First-principles data

We ran PET-OMat-S (machine-learned potential) on CuNi$_2$Fe [#123] and found that its G$_{VRH}$ is 73.71 GPa, its polycrystalline Young's modulus (Hill) is 192.0 GPa, its elastic stiffness c11 is 276.4 GPa, its elastic stiffness c12 is 65.90 GPa, its elastic stiffness c13 is 137.1 GPa and its elastic stiffness c33 is 223.7 GPa.
When GaInZrHf [#99] is calculated with DFT-PBEsol, the near-Fermi-level density of states (DOS, window half-width ≈ 0.2 eV) is 0.671 states/eV per atom, the Fermi velocity averaged over the Fermi surface is 4.241 10⁵ m/s, the G$_{VRH}$ is 55.87 GPa, the polycrystalline Young's modulus (Hill) is 143.8 GPa, the elastic stiffness c11 is 185.9 GPa and the elastic stiffness c12 is 72.66 GPa.
We ran DFT-r2SCAN on Na2GeBr4 [Cmmm] (remark: without LO-TO splitting) and found that its highest phonon wavenumber at q = 0 (without LO–TO splitting) is 199 cm⁻¹.
When AlB3P4 [Cm] (+1.6% biaxial strain in the (010) plane, other dimensions held) is calculated with EV93, the calculated smallest valence-to-conduction band gap at the same k-point is 1.057 eV.
We ran SOGGA on Ni$_2$LuSi$_2$ [#139] (-1% uniaxial strain along [100]) and found that its near-Fermi-level density of states (DOS, window half-width ≈ 0.2 eV) is 0.622 states/eV per atom, its elastic strain energy is 0.858 meV atom⁻¹ and its uniaxial stress σ (positive in tension) is -1.865 GPa.
We ran DFT-r2SCAN on Sn$_2$In$_3$ [#164] and found that its lowest optical phonon frequency at Γ (imaginary shown as negative) is 40.97 cm⁻¹.
When Ir$_4$Nb$_3$TaLa$_2$ [#21] is calculated with SCAN, the near-Fermi-level density of states (DOS, window half-width ≈ 0.4 eV) is 0.604 states/eV per atom.
When Fe$_2$Y$_2$CSi$_2$ [#12] is calculated with DFT-PBEsol, the volume per atom is 14.9 Å3/atom.
When Cu$_3$AsTe$_2$Se$_2$ [#5] (+3% uniaxial strain along [001], other dimensions held) is calculated with SevenNet-l3i5 (machine-learned potential) (remark: without LO-TO splitting), the highest phonon wavenumber at q = 0 (without LO–TO splitting) is 182 cm⁻¹.
When SrBO$_3$ [#1] is calculated with DFT-r2SCAN, the calculated smallest valence-to-conduction band gap at the same k-point is 4.819 eV.
When Mg$_2$Sr$_2$SeS$_3$ [#25] is calculated with DFT-PBEsol, the total (electronic + ionic) dielectric constant is 15.0.
When cubic TiK2TeO6 [Fm-3m] is calculated with DFT-r2SCAN (remark: doubtful: two programs disagree under PBEsol), the total (electronic + ionic) dielectric constant is 37.9.
We ran r2SCAN+D3(BJ) on La$_2$SeF$_2$Cl$_2$ [#166] and found that its calculated E$_g$ is 3.05 eV.
We ran DFT-PBEsol on K2Li2SnTe4 [Fmm2] (+2.4% biaxial strain in the (001) plane) and found that its elastic strain energy is 4.505 meV atom⁻¹ and its average of the two in-plane principal stresses (tension taken as positive) is 0.937 GPa.
When AuPtLaAg [#160] is calculated with BEEF-vdW, the volume per atom is 23.2 Å3/atom.
We ran vdW-DF3-opt1 on Ga$_4$Cr [#229] (remark: doubtful) and found that its near-Fermi-level density of states (DOS, window half-width ≈ 0.4 eV) is 0.207 states/eV per atom.
We ran DFT-PBEsol on LaInTe$_2$ [#160] and found that its elastic stiffness c13 is 25.29 GPa, its elastic stiffness c33 is 46.95 GPa, its elastic stiffness c44 is 17.84 GPa, its Poisson's ratio (Voigt–Reuss–Hill average) is 0.313, its longitudinal acoustic velocity (polycrystalline average) is 2.840 km s⁻¹ and its transverse elastic wave velocity in the polycrystal is 1.483 km s⁻¹.
We ran r2SCAN+rVV10 on ZnMnNiSr [#160] and found that its calculated E$_g$ is 0.00 eV.
When GaLuO$_3$ [#155] is calculated with LDA (VWN), the CBM effective mass is 0.31 m0.
We ran LDA (VWN) on BiSbS2Te [P2/m] (remark: doubtful: it includes the strain energy of another functional's geometry) and found that its ΔE$_{mix}$ vs. R$\bar{3}$m Bi$_2$S$_2$Te and R$\bar{3}$m Sb$_2$S$_2$Te is 0.318 meV atom⁻¹.
We ran DFT-PBEsol on Al$_2$ZnAgLa [#119] and found that its volume per atom is 20.3 Å3/atom.
When MnSr$_2$O$_2$Cl$_2$ [#139] is calculated with SevenNet-l3i5 (machine-learned potential) (remark: without LO-TO splitting), the highest phonon wavenumber at q = 0 (without LO–TO splitting) is 459 cm⁻¹.
When LiNa$_2$Se$_3$ [#8] is calculated with DFT-PBEsol, the calculated E$_g$ is 0.88 eV.
When CoIrZrMg [#216] is calculated with DFT-PBEsol, the lowest optical phonon frequency at Γ (imaginary shown as negative) is 169.4 cm⁻¹.